DFT results

Within PET-OMAD-S (machine-learned potential), tetragonal TlInBi2 (space group P4/mmm) (remark: without LO-TO splitting) is found to have a highest phonon wavenumber at q = 0 (without LO–TO splitting) of 84 cm⁻¹.

Within PBE+D2, tetragonal Al2ScInN4 (space group I-4m2) is found to have a calculated minimum vertical band gap of 2.081 eV.

monoclinic scandium aluminate (space group Cm) (cell parameters taken from InAlO3) was studied in r²SCAN, where its calculated band gap equals 3.5 eV.

orthorhombic iron selenide (space group Cmme) ((001) in-plane biaxial strain of +1%) was studied in rev-vdW-DF2, where its electronic density of states near the Fermi level (within about 0.4 eV) equals 0.653 states/eV per atom, its maximum atom-resolved spin moment equals 1.411 μB, its E(ε) − E(0) equals 1.154 meV/atom and its average in-plane normal stress (+ tensile, − compressive) equals 1.021 GPa.

HfZrNb2O8 (space group P-4m2) (+3% biaxial strain in the (001) plane, other dimensions held) was studied in PBE, where its mean nearest-neighbor separation equals 2.082 Å, its shortest bond length from Nb to its first coordination sphere equals 2.070 Å and its distance from niobium to the furthest atom in its first coordination sphere equals 2.073 Å.

rhombohedral La2YAlO6 (space group R-3) was studied in LDA, where its lowest optical phonon frequency at Γ (imaginary shown as negative) equals 75.45 cm⁻¹, its average high-frequency dielectric constant equals 4.773, its zero-frequency electronic refractive index (directional average) equals 2.185 and its birefringence Δn (n_e − n_o) equals -0.107.

Within PBEsol, rhombohedral Zr2Te3 (space group R-3) ([0001] axis strained uniaxially by +1.5%) is found to have a V/N of 27 Å^3/atom.

Within SevenNet-l3i5 (machine-learned potential), rhombohedral PdAu (space group R-3m) is found to have a V/N of 17 Å^3/atom.

Within PBE, IrNiGe (space group P63/mmc) is found to have an electronic density of states near the Fermi level (within about 0.2 eV) of 0.515 states/eV per atom.

Within PBE, HfNbGe4 (space group F222) (+1.5% biaxial strain in the (001) plane) is found to have a V/N of 18 Å^3/atom.

Within PBEsol, SiSn (space group F-43m) is found to have a calculated minimum vertical band gap of 0.335 eV.

Within PBEsol, orthorhombic tantalum pentoxide (space group Cmmm) ((001) in-plane biaxial strain of +0.8%) is found to have a lowest optical phonon frequency at Γ (imaginary shown as negative) of 20.24 cm⁻¹.